Al2SiN3 [Pnnm]; DFT-r2SCAN; crystallographic density D_x: 3.08 g/cm³; cohesive energy: 5.67 eV/atom
CuSrAs [P6₃/mmc]; r2SCAN+U; crystallographic density D_x: 5.59 g/cm³